When C10H6Te2 (P-1, no. 2) is calculated with r2SCAN+rVV10+SOC, the me* is 1.88 m0.

We ran r2SCAN meta-GGA on MnBBiO (Pmc21, no. 26) and found that its magnetic moment is 0.00 μB per atom.

We ran WC on BaMoBiO6 (P312, no. 149) and found that its mean density of states in a window of roughly ±0.2 eV centred on EF is 0.310 states/eV per atom.

When indium(III) arsenide (P-6m2, no. 187) is calculated with TPSS (remark: doubtful), the ⟨vF⟩ is 9.451 10⁵ m/s.

When Nb2Co3Cu (R-3m, no. 166) ((10-10) biaxial strain, ε = +2%) is calculated with r2SCAN meta-GGA, the unit-cell edge length c is 11.69 Å, the volumetric mass density is 9.078 g cm⁻³, the avg. NN distance rNN is 2.510 Å, the min. Nb–1NN distance is 2.763 Å, the longest Nb bond length in the first coordination shell is 2.954 Å and the (10-10) out-of-plane strain is -1.417 %.

We ran DFT (PBEsol) on GaAl4N2P3 (I-4m2, no. 119) (+1% strain along [001], no Poisson relaxation) and found that its total energy per atom referenced to zero strain is 0.600 meV per atom and its uniaxial stress σ (positive in tension) is 1.298 GPa.

When Ge2ZrSnO6 (Pm, no. 6) is calculated with MS1, the me* is 1.33 m0.

When Li3YAs2 (P-3m1, no. 164) is calculated with r2SCAN meta-GGA, the formation enthalpy is -1.17 eV per atom.

We ran SevenNet-l3i5 (machine-learned potential) on La4MoSbSe2 (P2/m, no. 10) (remark: without LO-TO splitting) and found that its highest-frequency Γ mode without LO–TO splitting is 292 cm^-1.

We ran HSE06 hybrid DFT on Cd2ZnSSe2 (Cmc21, no. 36) (-1.2% [100] uniaxial strain) and found that its calculated energy gap is 1.96 eV.

We ran MACE-MPA-0 (machine-learned potential) on Ru4Co5Ni (P-6m2, no. 187) and found that its G_Hill is 117.5 GPa, its Hill Young's modulus EH is 298.7 GPa, its c11 is 406.0 GPa, its c12 is 148.7 GPa, its c13 is 114.6 GPa and its c33 is 394.3 GPa.

When Rb2PdPtO4 (C2, no. 5) (Amm2 ordered phase) is calculated with r2SCAN meta-GGA, the a-axis length is 4.766 Å, the length of lattice vector b is 12.04 Å, the unit-cell edge length c is 5.995 Å, the volumetric mass density is 5.177 g cm⁻³ and the avg. NN distance rNN is 2.181 Å.

We ran r2SCAN meta-GGA on SrMnIrAs2 (F222) (+1.6% uniaxial strain along [001]) and found that its mean density of states in a window of roughly ±0.4 eV centred on EF is 0.454 states/eV per atom, its maximum atom-resolved spin moment is 3.580 μB, its total energy per atom referenced to zero strain is 0.816 meV per atom and its uniaxial stress σ (positive in tension) is 0.614 GPa.

We ran HSE06@PBE on a sheet of MoSSe (remark: doubtful) and found that its EA is 4.12 eV.

When MnCoAl2 (P4/mmm) is calculated with DFT (PBEsol), the volumetric mass density is 5.914 g cm⁻³, the avg. NN distance rNN is 2.483 Å, the a-axis length is 4.064 Å, the unit-cell edge length c is 2.853 Å and the Al-site bond length averaged over the 12 nearest neighbours is 2.610 Å.

When Hf5Os4Co (P4/mmm, no. 123) is calculated with HSE12s, the mean density of states in a window of roughly ±0.2 eV centred on EF is 0.179 states/eV per atom.